low-density amorphous InGaZnO4 (5.24 g/cm³), O atom (neighbours Ga at 1.83 Å (which has 4 O), Ga at 1.86 Å (5 O), Zn at 1.95 Å (3 O)), undefected host, quenched structure no. 3, broadening width 1 eV, energies corrected to reproduce the experimental peak in ZnO | r2SCAN with half a core hole (remark: not checked against measurements; a learned potential made the glass) | peak cross-section of the O K-edge absorption (1st of 2 peaks): 1.32 Mb | peak cross-section of the O K-edge absorption (2nd of 2 peaks): 1.05 Mb